Nb₃Ta₂TiN₆ (P3m1, no. 156), under biaxial strain of +1.6% in the (0001) plane
functional: GGA-PBEsol
calculated bandgap: 0.00 eV

GaIn₂N₃ (P3m1, no. 156)
functional: GGA-PBEsol
Hill shear modulus: 61.27 GPa
Young's modulus (Voigt–Reuss–Hill average): 161.3 GPa
c11: 240.2 GPa
c12: 99.41 GPa
c13: 86.21 GPa
c33: 291.9 GPa

Ga₂InN₃ (P6₃mc, no. 186)
functional: HSE06@PBE
calculated bandgap: 1.49 eV

AgNa₂I₃ (P3̄m1, no. 164)
functional: GW (G0W0@LDA)
calculated minimum vertical band gap: 3.858 eV

SnTiPb₂O₆ (Pmm2, no. 25)
functional: MACE-MPA-0 (machine-learned potential)
V/N: 13.7 A^3/atom

NbW2CN2 (P3m1)
functional: SevenNet-0 (machine-learned potential)
remark: without LO-TO splitting
highest Γ-point phonon frequency: 954 cm-1

Nb₂CN (P3m1, no. 156)
functional: GGA-PBEsol
N(E) within ~0.4 eV of EF: 0.394 states/eV per atom
relative energy taking the P3̄m1 atomic ordering with 8% unlike-species pairs as zero: -15.56 meV per atom

InLi (R3̄m, no. 166)
functional: GGA-PBE
N(E) within ~0.2 eV of EF: 0.447 states/eV per atom

Cd₄GeSiO₈ (P3m1, no. 156)
functional: LDA
direction-averaged hole mass mh (harmonic mean): 1.357 m₀

Mg₄GeSiO₈ (P3m1, no. 156), under biaxial strain of +1.5% in the (0001) plane
functional: LDA
V/N: 10.7 A^3/atom

GeSe₂ (I4̄2d, no. 122)
functional: GGA-PBE
V/N: 29.6 A^3/atom

NbWSi4 (Amm2), +1.2% biaxial strain in the (010) plane
functional: r²SCAN
remark: doubtful
strain energy Es: 4.235 meV per atom

Ga₃In₄N₇ (R3m, no. 160)
functional: PET-OMat-S (machine-learned potential)
V/N: 14.2 A^3/atom

Hg₂AsI (P3m1, no. 156)
functional: PET-MAD-S 1.6 (machine-learned potential)
c44: 2.47 GPa
νH: 0.373

ZnCu₃S₄ (P3m1, no. 156)
functional: PW91
calculated bandgap: 0.00 eV

Ge₂Ga₂O₅ (P3̄m1, no. 164)
functional: LDA
frequency of the lowest Γ-point optical mode (negative values denote imaginary frequencies): -164.2 cm-1

NbHfS₄, 2D form, keeping the HfNbSe₄ lattice
functional: MS2
N(E) within ~0.2 eV of EF: 0.478 states/eV per atom

CuSe (P63/mmc), started as NiAs type
functional: PBE+D3(BJ)
formation enthalpy: -0.06 eV atom⁻¹
measured: CuSe (α, P63/mmc): formation enthalpy -39.5 kJ/mol (298.15 K, direct synthesis calorimetry)

InNaGeS₄ (P6₃, no. 173), pressure: 4 GPa
functional: LDA
remark: doubtful
direction-averaged hole mass mh (harmonic mean): 1.415 m₀

NiCo₃Ir₂ (C2/m, no. 12), +2.4% uniaxial deformation along [001], cell otherwise fixed
functional: GGA-PBEsol
magnetization M: 0.96 μ_B/atom

BiPtRhLi (F4̄3m, no. 216), pressure: 6 GPa
functional: rSCAN
average vF: 3.314 10⁵ m/s

HfWZrC₃ (P3m1, no. 156)
functional: PET-OMAD-S (machine-learned potential)
frequency of the lowest Γ-point optical mode (negative values denote imaginary frequencies): 104.3 cm-1

RuPtIr₂Si₄ (Pm, no. 6)
functional: GGA-PBE
formation enthalpy: -0.66 eV atom⁻¹

ZrSi₂ (I4/mmm, no. 139)
functional: GGA-PBEsol
remark: doubtful: it includes the strain energy of another functional's geometry
formation enthalpy: -0.49 eV atom⁻¹
measured: ZrSi2 (C49, Cmcm): formation enthalpy -159 kJ/mol (298 K)